cubic AlAuScLi (#216), lutetium-on-scandium substitution, on 1 of 8 sublattice sites / DFT-HSE06 / computed width of the largest electronic gap close to E_F 0.620 eV / computed HOMO-LUMO energy gap ΔE_HL 0.620 eV
tilasite (MgCaAsO4F), antimony-on-arsenic substitution, on 1 of 4 sublattice sites / DFT-HSE06 / computed width of the largest electronic gap close to E_F 5.640 eV / computed HOMO-LUMO energy gap ΔE_HL 5.640 eV
trigonal AlGaSeS (#156), neutral interstitial sulfur, simulation box of 36 atoms / DD-r²SCANH+SOC / computed width of the largest electronic gap close to E_F 2.197 eV / computed HOMO-LUMO energy gap ΔE_HL 2.197 eV
rock-salt aluminium nitride / MS2 / computed width of the largest electronic gap close to E_F 5.249 eV / computed HOMO-LUMO energy gap ΔE_HL 5.249 eV [observed: AlN (P63mc): band gap 6.02 eV]
orthorhombic Zn2Cd2S3Se (#42), arsenic-on-sulfur substitution (site 2 of 2), on 1 of 12 sublattice sites / DFT-HSE06 (remark: doubtful) / computed width of the largest electronic gap close to E_F 0.863 eV
cubic HfMg2O4 (#227), neutral magnesium-site vacancy, simulation box of 28 atoms / DFT-PBEsol / computed width of the largest electronic gap close to E_F 3.973 eV / computed HOMO-LUMO energy gap ΔE_HL 0.000 eV
rhombohedral AlCdSbTe (#160) / GW (G0W0 from PBEsol) / computed width of the largest electronic gap close to E_F 1.434 eV / computed HOMO-LUMO energy gap ΔE_HL 1.434 eV
trigonal zirconium(III) iodide (#162), neutral iodine-site vacancy, simulation box of 24 atoms / rVV10 / computed width of the largest electronic gap close to E_F 0.514 eV / computed HOMO-LUMO energy gap ΔE_HL 0.000 eV
indium orthovanadate-V, nickel-on-indium substitution, on 1 of 4 sublattice sites / r²SCAN+rVV10 / computed width of the largest electronic gap close to E_F 0.948 eV / computed HOMO-LUMO energy gap ΔE_HL 0.383 eV
orthorhombic LaInO3 (Pnma), Se substituting for O (4-fold site), 1 in 24 / DFT-PBEsol / computed width of the largest electronic gap close to E_F 2.303 eV / computed HOMO-LUMO energy gap ΔE_HL 2.303 eV
monoclinic Zn3Cd5S7Te (#8), neutral oxygen at an interstitial site, simulation box of 32 atoms / SOGGA11-X / computed width of the largest electronic gap close to E_F 3.855 eV / computed HOMO-LUMO energy gap ΔE_HL 3.855 eV
monoclinic Sn2SiGeO8 (#5), neutral oxygen-site vacancy (site 3 of 4), simulation box of 24 atoms / mBJ / computed width of the largest electronic gap close to E_F 4.689 eV / computed HOMO-LUMO energy gap ΔE_HL 4.689 eV
tetragonal SiS2 (I-42d), Sn substituting for Si, 1 in 16 / DFT-HSE06 / computed width of the largest electronic gap close to E_F 3.947 eV / computed HOMO-LUMO energy gap ΔE_HL 3.947 eV
cubic CoLiCs2C6N6 (#225), neutral carbon-site vacancy, simulation box of 32 atoms / DFT-PBEsol / computed width of the largest electronic gap close to E_F 2.096 eV / computed HOMO-LUMO energy gap ΔE_HL 2.096 eV
monoclinic NiPtTi2Ge2 (#6), neutral titanium-site vacancy (site 8 of 8), simulation box of 48 atoms / r²SCAN+rVV10 / computed width of the largest electronic gap close to E_F 0.377 eV / computed HOMO-LUMO energy gap ΔE_HL 0.000 eV
rhombohedral AlGa2BAs4 (#160) / DFT-HSE06 / computed width of the largest electronic gap close to E_F 0.952 eV / computed HOMO-LUMO energy gap ΔE_HL 0.952 eV